Crystal; Space group; Case; Theory; Remark; Total magnetic moment difference (cell with one vacancy minus perfect cell) [Bohr magnetons]
Ba5In3HfTa3O18; C2/m; neutral In vacancy; r2SCANh; -; 1
Al4As2Se3; Imm2; V_Se⁰; r2SCAN meta-GGA; -; 0.00
MgZrN2; Fd-3m; neutral N vacancy; r2SCAN meta-GGA; -; 0.00
NdPa4O10; R-3m; V_O⁰; r2SCAN meta-GGA; 4f moments left out; -0.05
ScTi5N3; Pmn2_1; V_N⁰; r2SCAN meta-GGA; -; 0.00
Cr2AlC MAX phase; P63/mmc; neutral Al vacancy; r2SCAN meta-GGA; -; 0.83
kyanite-type Al2GeO5; P-1; V_O⁰; r2SCAN meta-GGA; -; 0.00
Cu3PSe4; Pmn2_1; V_Cu⁰; r2SCAN meta-GGA; -; 0.00
shcherbinaite (V2O5); -; Vac_O⁰; r2SCAN+rVV10; -; 1.98
Mn2FeCr5N8; P4/mmm; V_N⁰; r2SCAN meta-GGA; -; 1.96
Ta9O21(AsO4); I-4; V_O⁰; r2SCAN meta-GGA; -; 0.00
Nb3Sn; P4/mmm; neutral Nb vacancy; r2SCAN meta-GGA; -; 0.00
W2NiPt3; P2_1/m; V_Ni⁰; r2SCAN meta-GGA; -; 0.00
BeZr6Cl12; R-3; V_Cl⁰; r2SCAN+rVV10; -; 1
YPa3N6; Ia-3; V_N⁰; r2SCAN meta-GGA; -; 0.50
Li2Tl3AgIn6Se12; Cm; V_In⁰; r2SCAN+rVV10; -; 0.00
Ba2PbSi2O6(SO4); Pnma; V_O⁰; r2SCAN meta-GGA; -; 0.00
Ti4WN5; I4/m; V_N⁰; r2SCAN meta-GGA; -; 0.00
Bi2Mg10Te7; Imm2; neutral Te vacancy; r2SCAN+rVV10; -; 0.00
MgSiN; P-3m1; V_N⁰; r2SCAN meta-GGA; -; 0.00
KPb2BiSe4; C2/m; V_Pb⁰; r2SCAN+rVV10; -; 0.00
Sr3MgCdAs2Se2; R3m; V_Se⁰; r2SCAN+rVV10; -; 0.00
Hf3TiO2N4; Ibca; V_N⁰; r2SCAN meta-GGA; -; 1
Ca8MgCd3As4Te6; P3m1; neutral Te vacancy; r2SCAN+rVV10; -; 0.00